Computed values

Formula  Symmetry  Case  Functional  Result
YSc2N3  #123  -0.75% (100) biaxial strain  DFT (LDA)  calculated VBM–CBM gap 0.00 eV
IrRhAl2  #123  +2% (001) biaxial strain  PET-OMat-S (machine-learned potential)  lowest optical phonon frequency at Γ (imaginary shown as negative) 113.6 cm^-1
RbScRu2O6  P4/mmm  -  DFT (r2SCAN)  calculated VBM–CBM gap 0.00 eV
NbMoS3  #11  -  DFT (PBE)  DOS near EF (about ±0.2 eV) 0.366 states/eV per atom